Calculated properties

1. intermetallic La4Ir2Rh (C2/m, monoclinic): GGA-PBEsol (remark: without LO-TO splitting) highest zone-center phonon frequency 154 cm⁻¹
2. intermetallic Ti3Cu4Al2 (P-3m1, trigonal): GGA-PBEsol (remark: without LO-TO splitting) highest zone-center phonon frequency 317 cm⁻¹
3. FrGaS2 (C2/c): PET-MAD-S 1.6 (machine-learned potential) (remark: without LO-TO splitting) highest zone-center phonon frequency 381 cm⁻¹
4. intermetallic Hf5MoFe4 (P4/mmm, tetragonal): PET-OMat-S (machine-learned potential) (remark: without LO-TO splitting) highest zone-center phonon frequency 239 cm⁻¹
5. Sc4In2O (scandium indium oxide) (I4/mmm, tetragonal): SevenNet-0 (machine-learned potential) (remark: doubtful: it relaxed to a cell whose proportions differ from the given one's by over 8%; without LO-TO splitting) highest zone-center phonon frequency 338 cm⁻¹
6. InGa3Al2N6 (indium gallium aluminum nitride) (C2, monoclinic): GGA-PBEsol (remark: without LO-TO splitting) highest zone-center phonon frequency 704 cm⁻¹
7. intermetallic TaVW4 (P4/mmm, tetragonal): GGA-PBEsol (remark: without LO-TO splitting) highest zone-center phonon frequency 310 cm⁻¹
8. Nb2Cu3Al (P63/mmc): PET-OMat-S (machine-learned potential) (remark: without LO-TO splitting) highest zone-center phonon frequency 388 cm⁻¹